Relaxed structures from a DFT study of Sb on Co's site at the basal ⟨a⟩ edge dislocation in Co (P63/mmc)

They can include metastable forms and reference structures, such as a clean host or a free molecule. Learned potentials proposed many of the starting structures, and made any amorphous part.

The defect in the dipole's cell (Co743Sb, net moment 1231.4 μB), relaxed in RPBE with the first 500 atoms held:
744
Lattice="39.1538 0 0 0.0682 24.4975 2.1788 0 0 8.7151" pbc="T T T"
Co 9.427 5.296 0.511
Co 12.111 5.293 0.528
Co 4.012 5.225 0.642
Co 6.728 5.303 0.561
Co 14.832 5.261 0.603
Co 19.924 0.987 0.742
Co 38.115 0.956 0.746
Co 1.569 1.085 0.725
Co 17.309 1.12 0.718
Co 4.181 1.202 0.7
Co 14.694 1.227 0.691
Co 6.795 1.272 0.68
Co 9.428 1.291 0.673
Co 12.07 1.279 0.676
Co 25.227 4.828 0.71
Co 27.77 4.785 0.712
Co 30.311 4.782 0.713
Co 32.853 4.818 0.712
Co 22.678 4.904 0.705
Co 35.397 4.888 0.71
Co 20.113 5.01 0.694
Co 37.952 4.985 0.704
Co 1.378 5.101 0.686
Co 17.511 5.135 0.667
Co 27.724 0.73 0.791
Co 30.327 0.726 0.792
Co 25.126 0.775 0.777
Co 32.924 0.762 0.779
Co 35.516 0.841 0.763
Co 22.529 0.862 0.76
Co 5.88 9.446 0.857
Co 10.704 9.447 0.927
Co 8.297 9.457 0.914
Co 13.114 9.45 0.887
Co 8.098 3.301 1.234
Co 10.758 3.294 1.22
Co 2.815 3.167 1.345
Co 16.056 3.208 1.316
Co 5.452 3.277 1.287
Co 13.414 3.287 1.257
Co 29.032 2.748 1.447
Co 23.881 2.838 1.432
Co 26.457 2.773 1.443
Co 31.605 2.765 1.446
Co 34.178 2.823 1.438
Co 21.295 2.939 1.408
Co 36.756 2.914 1.421
Co 0.197 3.033 1.391
Co 18.688 3.068 1.37
Co 31.555 6.834 1.409
Co 34.058 6.886 1.416
Co 36.555 6.968 1.428
Co 39.034 7.077 1.449
Co 36.426 11.074 1.426
Co 36.335 15.195 1.408
Co 19.091 7.109 1.463
Co 2.326 7.209 1.496
Co 16.668 7.256 1.538
Co 38.873 11.199 1.466
Co 2.159 11.333 1.507
Co 38.774 15.333 1.453
Co 2.073 15.455 1.482
Co 4.541 15.55 1.504
Co 7.018 15.61 1.521
Co 9.498 15.634 1.53
Co 11.977 15.621 1.527
Co 14.454 15.571 1.511
Co 4.726 7.351 1.606
Co 4.603 11.448 1.552
Co 7.053 11.51 1.598
Co 9.497 11.519 1.625
Co 11.937 11.513 1.614
Co 14.385 11.471 1.573
Co 7.105 7.394 1.748
Co 14.284 7.38 1.679
Co 9.499 7.357 1.81
Co 11.901 7.366 1.789
Co 8.084 5.301 2.708
Co 10.768 5.293 2.689
Co 13.466 5.29 2.739
Co 2.685 5.163 2.847
Co 16.184 5.202 2.819
Co 5.364 5.279 2.782
Co 34.017 8.931 2.846
Co 36.408 13.135 2.837
Co 36.248 17.255 2.838
Co 23.828 0.813 2.948
Co 21.228 0.921 2.93
Co 36.815 0.895 2.934
Co 0.264 1.021 2.915
Co 2.875 1.147 2.892
Co 18.617 1.054 2.909
Co 5.487 1.244 2.867
Co 16.001 1.18 2.883
Co 8.109 1.286 2.854
Co 10.75 1.288 2.852
Co 13.384 1.26 2.861
Co 26.499 4.802 2.89
Co 29.041 4.779 2.891
Co 31.582 4.795 2.891
Co 34.124 4.849 2.89
Co 23.953 4.862 2.887
Co 36.673 4.933 2.886
Co 0.084 5.042 2.875
Co 21.398 4.954 2.88
Co 18.818 5.07 2.862
Co 36.488 9.019 2.867
Co 38.945 9.135 2.894
Co 2.234 9.27 2.934
Co 38.848 13.268 2.879
Co 2.138 13.397 2.919
Co 38.682 17.392 2.898
Co 2 17.507 2.923
Co 4.494 17.596 2.936
Co 14.507 17.618 2.94
Co 6.996 17.656 2.944
Co 9.501 17.681 2.947
Co 12.005 17.668 2.946
Co 1.774 21.559 2.94
Co 17.234 21.588 2.938
Co 4.356 21.657 2.92
Co 6.929 21.723 2.91
Co 12.077 21.736 2.91
Co 14.652 21.68 2.919
Co 9.502 21.751 2.907
Co 26.424 0.747 2.964
Co 29.026 0.724 2.973
Co 31.626 0.739 2.966
Co 34.22 0.796 2.95
Co 16.754 9.315 2.956
Co 4.665 9.403 2.997
Co 14.325 9.43 3.032
Co 4.591 13.5 2.958
Co 14.402 13.522 2.971
Co 7.047 13.562 2.987
Co 9.499 13.581 2.998
Co 11.949 13.57 2.994
Co 35.703 21.3 3.024
Co 38.328 21.434 2.974
Co 9.501 9.449 3.107
Co 7.091 9.462 3.068
Co 11.908 9.45 3.091
Co 6.774 3.299 3.437
Co 9.428 3.297 3.399
Co 12.088 3.293 3.412
Co 1.503 3.099 3.549
Co 17.375 3.14 3.523
Co 4.133 3.23 3.496
Co 14.736 3.26 3.465
Co 25.169 2.801 3.617
Co 27.744 2.755 3.625
Co 30.319 2.752 3.626
Co 32.892 2.789 3.622
Co 22.59 2.884 3.6
Co 35.466 2.864 3.609
Co 19.995 3.001 3.57
Co 38.051 2.971 3.586
Co 32.807 6.855 3.591
Co 35.308 6.923 3.6
Co 37.798 7.02 3.615
Co 1.109 7.141 3.646
Co 35.2 11.022 3.585
Co 37.65 11.134 3.625
Co 37.553 15.265 3.612
Co 0.845 15.397 3.647
Co 3.142 19.59 3.646
Co 15.861 19.616 3.647
Co 5.689 19.667 3.643
Co 8.231 19.712 3.642
Co 10.772 19.718 3.642
Co 13.314 19.685 3.644
Co 36.955 23.383 3.635
Co 0.411 23.512 3.613
Co 18.601 23.545 3.607
Co 3.012 23.633 3.595
Co 5.606 23.722 3.579
Co 13.402 23.739 3.573
Co 15.998 23.662 3.589
Co 8.2 23.768 3.565
Co 10.802 23.773 3.561
Co 17.873 7.18 3.671
Co 3.531 7.281 3.721
Co 0.939 11.266 3.665
Co 3.38 11.396 3.708
Co 15.61 11.429 3.727
Co 3.305 15.506 3.672
Co 5.779 15.585 3.692
Co 8.258 15.627 3.706
Co 10.738 15.632 3.709
Co 13.216 15.601 3.699
Co 37.147 19.369 3.677
Co 0.583 19.487 3.654
Co 31.726 23.219 3.678
Co 34.343 23.275 3.661
Co 15.473 7.331 3.782
Co 5.828 11.487 3.755
Co 8.277 11.519 3.794
Co 10.717 11.517 3.803
Co 13.16 11.499 3.775
Co 5.916 7.396 3.861
Co 13.095 7.382 3.925
Co 8.299 7.373 3.97
Co 10.701 7.354 3.988
Co 6.728 5.302 4.919
Co 9.427 5.296 4.868
Co 12.111 5.294 4.886
Co 14.694 1.227 5.049
Co 6.795 1.272 5.037
Co 9.428 1.291 5.031
Co 12.07 1.279 5.034
Co 1.378 5.101 5.043
Co 17.511 5.135 5.024
Co 4.011 5.226 4.999
Co 14.831 5.261 4.96
Co 35.254 8.971 5.035
Co 37.628 13.2 5.037
Co 27.724 0.73 5.149
Co 25.126 0.775 5.135
Co 32.924 0.762 5.137
Co 35.516 0.841 5.121
Co 22.529 0.862 5.118
Co 19.924 0.987 5.099
Co 38.115 0.956 5.104
Co 1.569 1.085 5.083
Co 17.309 1.12 5.075
Co 4.181 1.202 5.058
Co 25.227 4.828 5.067
Co 27.77 4.785 5.07
Co 30.311 4.782 5.07
Co 32.853 4.818 5.07
Co 22.678 4.904 5.063
Co 35.397 4.888 5.068
Co 20.113 5.01 5.052
Co 37.952 4.985 5.061
Co 37.719 9.074 5.058
Co 1.014 9.201 5.09
Co 3.45 9.34 5.14
Co 0.915 13.334 5.078
Co 3.363 13.453 5.117
Co 37.459 17.326 5.054
Co 0.76 17.452 5.092
Co 3.245 17.555 5.109
Co 5.744 17.63 5.119
Co 13.257 17.647 5.123
Co 8.248 17.673 5.125
Co 10.753 17.679 5.126
Co 0.477 21.499 5.134
Co 3.067 21.612 5.108
Co 15.941 21.639 5.106
Co 5.642 21.695 5.093
Co 8.215 21.742 5.087
Co 10.789 21.749 5.087
Co 13.364 21.713 5.092
Co 30.327 0.726 5.15
Co 5.88 9.446 5.214
Co 15.539 9.382 5.171
Co 13.114 9.45 5.245
Co 5.819 13.536 5.153
Co 8.274 13.576 5.174
Co 10.724 13.579 5.176
Co 13.175 13.552 5.164
Co 34.384 21.243 5.232
Co 37.018 21.367 5.176
Co 10.704 9.447 5.285
Co 8.297 9.457 5.272
Co 5.452 3.278 5.645
Co 8.099 3.301 5.591
Co 10.759 3.294 5.577
Co 13.414 3.287 5.615
Co 0.197 3.033 5.748
Co 18.688 3.068 5.727
Co 2.815 3.167 5.703
Co 16.056 3.208 5.674
Co 6.902 23.75 5.75
Co 9.5 23.775 5.739
Co 12.103 23.761 5.744
Co 29.031 2.748 5.805
Co 23.881 2.838 5.789
Co 26.457 2.773 5.801
Co 31.605 2.765 5.803
Co 34.178 2.823 5.795
Co 21.295 2.939 5.766
Co 36.756 2.914 5.778
Co 31.555 6.834 5.767
Co 34.058 6.886 5.774
Co 36.555 6.968 5.786
Co 19.091 7.109 5.82
Co 39.034 7.077 5.806
Co 36.426 11.074 5.784
Co 38.873 11.199 5.823
Co 36.335 15.195 5.766
Co 38.774 15.333 5.81
Co 2.073 15.455 5.839
Co 38.447 19.429 5.842
Co 1.865 19.542 5.828
Co 4.416 19.633 5.823
Co 6.96 19.694 5.821
Co 9.501 19.72 5.82
Co 12.043 19.706 5.822
Co 14.587 19.655 5.824
Co 33.036 23.24 5.85
Co 35.649 23.324 5.827
Co 38.261 23.447 5.803
Co 19.906 23.478 5.797
Co 1.712 23.575 5.783
Co 17.298 23.608 5.777
Co 4.309 23.683 5.766
Co 14.7 23.706 5.76
Co 2.326 7.209 5.854
Co 16.668 7.256 5.895
Co 2.159 11.333 5.865
Co 4.603 11.448 5.91
Co 14.385 11.471 5.93
Co 4.541 15.55 5.861
Co 7.018 15.61 5.879
Co 9.498 15.634 5.888
Co 11.977 15.621 5.884
Co 14.454 15.571 5.869
Co 35.831 19.305 5.878
Co 4.726 7.352 5.964
Co 14.284 7.38 6.036
Co 7.053 11.51 5.956
Co 9.497 11.519 5.982
Co 11.937 11.513 5.972
Co 7.105 7.393 6.106
Co 11.901 7.366 6.147
Co 9.498 7.357 6.167
Co 10.768 5.293 7.047
Co 5.364 5.28 7.14
Co 8.084 5.301 7.065
Co 13.467 5.29 7.097
Co 2.875 1.147 7.249
Co 5.487 1.244 7.225
Co 16.001 1.18 7.24
Co 8.109 1.286 7.211
Co 10.75 1.288 7.21
Co 13.385 1.26 7.218
Co 26.499 4.802 7.247
Co 29.041 4.779 7.249
Co 31.582 4.795 7.249
Co 34.124 4.849 7.248
Co 23.953 4.862 7.244
Co 36.673 4.933 7.244
Co 0.084 5.042 7.233
Co 21.398 4.954 7.237
Co 18.818 5.07 7.22
Co 2.685 5.163 7.205
Co 16.184 5.202 7.176
Co 34.017 8.931 7.204
Co 36.488 9.019 7.225
Co 36.408 13.135 7.194
Co 38.848 13.268 7.237
Co 36.248 17.255 7.195
Co 26.424 0.747 7.322
Co 29.026 0.724 7.33
Co 31.626 0.739 7.323
Co 23.828 0.813 7.305
Co 34.22 0.796 7.308
Co 21.228 0.921 7.288
Co 36.815 0.895 7.292
Co 0.264 1.021 7.273
Co 18.617 1.054 7.266
Co 38.945 9.135 7.252
Co 2.234 9.27 7.291
Co 16.754 9.314 7.314
Co 2.138 13.397 7.276
Co 4.591 13.5 7.315
Co 14.402 13.522 7.328
Co 7.047 13.562 7.345
Co 38.682 17.392 7.256
Co 2 17.507 7.28
Co 4.494 17.596 7.293
Co 14.507 17.618 7.297
Co 6.996 17.656 7.302
Co 9.501 17.681 7.305
Co 12.005 17.668 7.304
Co 38.328 21.434 7.332
Co 1.774 21.558 7.298
Co 17.234 21.588 7.296
Co 4.356 21.658 7.278
Co 6.929 21.723 7.268
Co 12.077 21.736 7.267
Co 14.652 21.68 7.276
Co 9.502 21.751 7.265
Co 4.665 9.403 7.354
Co 14.325 9.43 7.389
Co 7.091 9.461 7.426
Co 11.908 9.45 7.449
Co 9.499 13.581 7.356
Co 11.949 13.57 7.351
Co 35.703 21.3 7.382
Co 9.501 9.449 7.464
Co 6.773 3.299 7.794
Co 9.428 3.296 7.756
Co 12.088 3.293 7.769
Co 14.736 3.26 7.823
Co 19.995 3.001 7.927
Co 38.051 2.971 7.944
Co 1.503 3.099 7.906
Co 17.375 3.14 7.881
Co 4.133 3.23 7.853
Co 32.807 6.855 7.948
Co 35.2 11.022 7.943
Co 5.605 23.722 7.937
Co 13.402 23.739 7.93
Co 15.998 23.662 7.947
Co 8.2 23.768 7.922
Co 10.802 23.773 7.919
Co 25.169 2.801 7.975
Co 27.744 2.755 7.982
Co 30.319 2.752 7.983
Co 32.892 2.789 7.979
Co 22.59 2.884 7.958
Co 35.466 2.864 7.967
Co 35.308 6.923 7.958
Co 37.798 7.02 7.973
Co 1.109 7.141 8.003
Co 17.873 7.18 8.028
Co 37.65 11.134 7.982
Co 0.939 11.266 8.022
Co 37.553 15.265 7.969
Co 0.845 15.397 8.005
Co 3.305 15.506 8.03
Co 5.779 15.585 8.049
Co 37.147 19.368 8.035
Co 0.583 19.487 8.012
Co 3.142 19.59 8.003
Co 15.861 19.616 8.005
Co 5.689 19.667 8
Co 8.231 19.712 7.999
Co 10.772 19.718 8
Co 13.314 19.685 8.001
Co 31.726 23.219 8.035
Co 34.343 23.275 8.018
Co 36.955 23.383 7.993
Co 0.411 23.512 7.971
Co 18.601 23.545 7.965
Co 3.012 23.633 7.953
Co 3.531 7.281 8.078
Co 15.473 7.33 8.139
Co 3.38 11.396 8.066
Co 15.61 11.429 8.085
Co 5.828 11.487 8.112
Co 13.16 11.5 8.132
Co 8.258 15.627 8.063
Co 10.738 15.632 8.067
Co 13.216 15.601 8.056
Co 5.916 7.397 8.218
Co 8.276 11.519 8.152
Co 10.717 11.517 8.16
Co 8.298 7.372 8.327
Co 10.701 7.354 8.346
Co 13.095 7.382 8.282
Co 35.254 8.971 9.392
Co 37.719 9.074 9.416
Co 1.014 9.201 9.448
Co 37.628 13.2 9.395
Co 0.915 13.334 9.435
Co 37.459 17.326 9.411
Co 0.76 17.452 9.449
Co 5.642 21.695 9.45
Co 8.215 21.742 9.444
Co 10.789 21.749 9.444
Co 13.364 21.713 9.449
Co 3.45 9.34 9.498
Co 15.539 9.382 9.529
Co 3.363 13.453 9.475
Co 5.819 13.536 9.511
Co 8.274 13.576 9.531
Co 10.724 13.579 9.534
Co 13.175 13.551 9.521
Co 3.245 17.555 9.466
Co 5.744 17.63 9.477
Co 13.257 17.647 9.48
Co 8.248 17.673 9.482
Co 10.753 17.679 9.484
Co 37.018 21.367 9.533
Co 0.477 21.499 9.492
Co 3.066 21.612 9.465
Co 15.941 21.639 9.463
Co 34.384 21.243 9.589
Co 1.712 23.575 10.14
Co 17.298 23.608 10.134
Co 4.309 23.683 10.124
Co 6.902 23.75 10.108
Co 14.7 23.706 10.117
Co 9.5 23.776 10.097
Co 12.103 23.761 10.102
Co 35.831 19.305 10.236
Co 38.447 19.429 10.2
Co 1.865 19.542 10.185
Co 4.416 19.632 10.18
Co 6.96 19.694 10.178
Co 9.501 19.72 10.178
Co 12.043 19.706 10.179
Co 14.587 19.655 10.181
Co 33.036 23.24 10.207
Co 35.649 23.324 10.184
Co 38.261 23.447 10.16
Co 19.906 23.478 10.154
Co 26.547 6.836 1.408
Co 29.052 6.815 1.407
Co 24.045 6.893 1.415
Co 21.554 6.985 1.431
Co 26.619 10.917 1.356
Co 29.07 10.912 1.357
Co 31.52 10.926 1.362
Co 24.158 10.976 1.383
Co 33.973 10.979 1.388
Co 21.707 11.089 1.433
Co 21.787 15.212 1.405
Co 19.266 11.228 1.477
Co 16.829 11.37 1.524
Co 19.36 15.361 1.455
Co 16.915 15.484 1.488
Co 29.092 17.145 2.534
Co 26.704 17.245 2.544
Co 31.488 17.118 2.576
Co 26.662 12.892 2.734
Co 29.089 12.973 2.729
Co 31.524 12.979 2.744
Co 33.862 17.12 2.707
Co 24.262 17.269 2.685
Co 24.101 8.932 2.848
Co 26.584 8.874 2.831
Co 29.063 8.857 2.822
Co 31.541 8.877 2.829
Co 24.144 12.949 2.779
Co 33.968 13.028 2.788
Co 21.717 13.148 2.84
Co 21.878 17.271 2.834
Co 21.634 9.031 2.869
Co 19.186 9.165 2.904
Co 19.284 13.295 2.883
Co 16.848 13.428 2.929
Co 19.455 17.421 2.896
Co 16.992 17.535 2.924
Co 22.457 21.331 3.028
Co 19.834 21.464 2.975
Co 25.1 21.247 3.089
Co 27.768 21.225 3.13
Co 30.417 21.201 3.126
Co 33.065 21.208 3.081
Co 30.307 15.044 3.426
Co 27.957 15.055 3.419
Co 27.85 10.906 3.54
Co 30.296 10.915 3.536
Co 32.708 15.042 3.479
Sb 25.456 15.065 3.484
Co 27.8 6.821 3.587
Co 30.304 6.819 3.587
Co 22.797 6.935 3.602
Co 25.295 6.859 3.591
Co 20.317 7.042 3.623
Co 25.387 10.933 3.557
Co 32.747 10.947 3.552
Co 22.924 11.02 3.595
Co 20.483 11.155 3.634
Co 35.126 15.126 3.555
Co 22.938 15.15 3.561
Co 20.567 15.288 3.613
Co 21.211 23.413 3.632
Co 18.047 11.301 3.68
Co 18.133 15.427 3.653
Co 15.684 15.532 3.68
Co 34.492 19.245 3.731
Co 21.009 19.397 3.682
Co 18.419 19.518 3.658
Co 26.453 23.236 3.675
Co 29.095 23.214 3.684
Co 23.826 23.303 3.658
Co 29.08 19.205 3.845
Co 31.769 19.196 3.81
Co 23.667 19.303 3.764
Co 26.395 19.265 3.809
Co 27.867 17.134 4.727
Co 30.277 17.136 4.723
Co 32.668 17.1 4.811
Co 27.853 12.983 4.916
Co 30.296 12.975 4.91
Co 32.741 12.997 4.944
Co 25.467 17.267 4.86
Co 25.341 8.899 5.022
Co 27.821 8.861 5.005
Co 30.299 8.866 5.004
Co 32.779 8.9 5.016
Co 22.867 8.974 5.039
Co 25.399 12.911 5.003
Co 22.95 13.09 4.999
Co 35.189 13.075 4.992
Co 20.507 13.22 5.039
Co 23.084 17.193 4.957
Co 35.049 17.183 4.959
Co 20.678 17.353 5.048
Co 20.41 9.097 5.064
Co 17.968 9.239 5.106
Co 18.07 13.365 5.086
Co 15.625 13.48 5.13
Co 18.23 17.482 5.093
Co 15.751 17.581 5.112
Co 18.532 21.529 5.134
Co 23.779 21.285 5.244
Co 21.144 21.394 5.178
Co 26.434 21.231 5.3
Co 29.087 21.204 5.313
Co 31.744 21.197 5.286
Co 29.091 15.05 5.597
Co 31.494 15.038 5.627
Co 26.621 10.92 5.732
Co 29.067 10.918 5.712
Co 31.519 10.928 5.72
Co 33.973 10.979 5.746
Co 26.695 15.05 5.697
Co 33.909 15.071 5.694
Co 26.548 6.837 5.767
Co 29.052 6.815 5.765
Co 24.045 6.894 5.775
Co 21.554 6.984 5.789
Co 24.152 10.974 5.759
Co 21.707 11.093 5.789
Co 19.265 11.229 5.835
Co 24.198 15.095 5.764
Co 21.784 15.214 5.764
Co 19.359 15.362 5.815
Co 16.915 15.484 5.846
Co 19.71 19.459 5.847
Co 17.138 19.571 5.83
Co 25.138 23.262 5.848
Co 22.516 23.353 5.824
Co 16.829 11.37 5.882
Co 33.133 19.203 5.949
Co 22.327 19.329 5.885
Co 27.775 23.221 5.859
Co 30.413 23.21 5.859
Co 27.738 19.206 6.015
Co 30.421 19.2 6.009
Co 25.026 19.278 5.986
Co 29.077 17.146 6.891
Co 31.478 17.117 6.932
Co 26.673 17.128 6.959
Co 26.635 12.986 7.124
Co 29.076 12.978 7.085
Co 31.518 12.981 7.102
Co 33.966 13.029 7.146
Co 33.858 17.12 7.064
Co 24.285 17.164 7.073
Co 24.104 8.935 7.211
Co 26.581 8.879 7.194
Co 29.06 8.862 7.18
Co 31.54 8.878 7.187
Co 21.637 9.035 7.228
Co 24.173 13.035 7.166
Co 21.728 13.151 7.195
Co 19.29 13.297 7.241
Co 21.89 17.277 7.184
Co 19.187 9.166 7.261
Co 16.849 13.428 7.287
Co 19.461 17.42 7.255
Co 16.994 17.535 7.282
Co 19.836 21.463 7.334
Co 33.066 21.208 7.438
Co 22.46 21.327 7.386
Co 25.107 21.245 7.463
Co 27.76 21.21 7.486
Co 30.42 21.202 7.481
Co 30.288 15.046 7.783
Co 32.698 15.042 7.834
Co 25.453 15.059 7.844
Co 27.882 15.051 7.792
Co 27.799 6.821 7.943
Co 30.303 6.82 7.944
Co 25.295 6.859 7.947
Co 27.845 10.917 7.895
Co 30.293 10.918 7.892
Co 32.745 10.948 7.909
Co 22.93 11.031 7.949
Co 25.388 10.956 7.915
Co 23.015 15.146 7.902
Co 35.122 15.126 7.911
Co 22.797 6.935 7.958
Co 20.317 7.044 7.98
Co 20.486 11.158 7.99
Co 18.048 11.302 8.037
Co 20.583 15.29 7.97
Co 18.142 15.426 8.01
Co 15.686 15.532 8.037
Co 21.014 19.394 8.043
Co 18.421 19.517 8.015
Co 26.456 23.237 8.031
Co 29.093 23.212 8.038
Co 23.826 23.3 8.014
Co 21.211 23.41 7.99
Co 34.491 19.244 8.088
Co 23.665 19.278 8.105
Co 26.405 19.216 8.18
Co 29.089 19.21 8.196
Co 31.773 19.196 8.164
Co 30.288 17.139 9.08
Co 27.888 17.154 9.081
Co 25.479 17.125 9.17
Co 32.674 17.101 9.167
Co 25.406 13.008 9.311
Co 27.862 12.977 9.271
Co 30.299 12.975 9.267
Co 32.743 12.997 9.3
Co 22.945 13.089 9.349
Co 35.189 13.075 9.349
Co 23.082 17.197 9.301
Co 35.051 17.183 9.317
Co 25.341 8.897 9.376
Co 27.825 8.862 9.362
Co 30.301 8.866 9.36
Co 32.78 8.9 9.373
Co 22.865 8.978 9.395
Co 20.408 9.098 9.421
Co 20.506 13.221 9.397
Co 18.069 13.365 9.442
Co 20.68 17.352 9.407
Co 18.23 17.482 9.449
Co 17.968 9.239 9.463
Co 15.625 13.48 9.487
Co 15.751 17.581 9.469
Co 21.147 21.39 9.538
Co 18.532 21.529 9.491
Co 26.439 21.23 9.65
Co 31.745 21.198 9.643
Co 23.776 21.276 9.598
Co 29.1 21.217 9.666
Co 26.709 15.07 9.917
Co 31.499 15.037 9.982
Co 24.205 15.104 9.981
Co 29.103 15.053 9.954
Co 33.911 15.071 10.051
Co 19.712 19.458 10.203
Co 17.138 19.571 10.187
Co 27.775 23.222 10.216
Co 30.415 23.213 10.218
Co 25.139 23.262 10.202
Co 22.519 23.352 10.181
Co 33.131 19.203 10.309
Co 22.341 19.324 10.253
Co 25.054 19.266 10.297
Co 27.761 19.233 10.364
Co 30.43 19.203 10.369
